Computed values

1. Ge(111), with one Br on each top Ge atom, etch step (*Ge)3GeBr + HF(g) → (*Ge)2GeBrF + *GeH (HF breaking the Ge-Ge back bond), 1.25 nm² cell: r²SCAN+rVV10 (remark: other bonds change too) ZPE correction to Ea (adsorbed state → TS) -0.10 eV, zero-point energy correction to the TS energy with respect to the isolated reactants -0.07 eV
2. Si(001)-(2×1), bare except at the reaction site, reaction SbH2* → SbH* + H* (decomposition of an adsorbed fragment; the group's H moves to a surface Si atom that is three or more bonds from its site, and its Sb atom bonds to a surface Si atom that is bonded to its site) at the two atoms of one dimer (Si-SbH2 and Si-H), 2.36 nm² surface cell: r²SCAN+rVV10 (remark: a bare dimer is flat rather than buckled in some state; its electronic state is in doubt) zero-point contribution to the activation energy from an intermediate -0.02 eV
3. six-coordinate site of α-AlF3(01-12), ligand transfer F* + SiHCl(CH3)2 → H* + SiFCl(CH3)2, which hands H to a top Al atom (originally bonded to 6 F), 1.92 nm² surface cell: r²SCAN+rVV10 ΔZPE of activation from the adsorbed state -0.01 eV, ZPE correction to the transition-state energy (vs. separated reactants) 0.04 eV, ΔZPE of adsorption before reaction 0.04 eV, ΔZPE of reaction (separated reactants → separated products) -0.01 eV
4. Si0.5Ge0.5(100)-(2×1), with one H on each dimer atom, etch step (*Ge)(*Si)(*SiH)GeH + HCl(g) → (*Ge)(*Si)GeHCl + *SiH2 (HCl breaking the Ge-Si dimer bond), at the Ge that starts bonded to H at 1.54, Si at 2.40, Si at 2.46 and Ge at 2.44 Å, whose 2.46 Å bond breaks, 1.22 nm² cell: r²SCAN+rVV10 (remark: one random arrangement of the alloy) ZPE correction to Ea (adsorbed state → TS) -0.06 eV, zero-point energy correction to the TS energy with respect to the isolated reactants -0.04 eV, ΔZPE for reactant adsorption 0.03 eV, ΔZPE_rxn (separated reactants → product) 0.06 eV
5. bare β-Si3N4(0001), reaction SiH2(NEt2)2 → SiH2(NEt2)* + NEt2* (dissociative adsorption), 1.50 nm² supercell: r²SCAN+rVV10 ΔZPE (adsorbed reactants → transition state) -0.08 eV, ZPE correction to the TS energy (relative to separated reactants) 0.01 eV
6. α-cristobalite SiO2(101) with a single-silanol density of 4.9 nm⁻², reaction Zn-O-H* + Sn(NMe2)4 → Zn-O-Sn(NMe2)3* + HNMe2 (next cycle's ligand exchange; following O-H* + ZnMe2 → O-ZnMe* + CH4 and then O-ZnMe* + H2O → O-Zn(OH)* + CH4; the grafted Zn is bonded to one O and one OH of the surface), 1.63 nm² supercell: r²SCAN+rVV10 ΔZPE (adsorbed reactants → transition state) -0.09 eV, ZPE correction to the TS energy (relative to separated reactants) -0.07 eV, zero-point correction to the adsorption energy of the unreacted molecule 0.02 eV, ΔZPE (separated reactants → separated products) 0.01 eV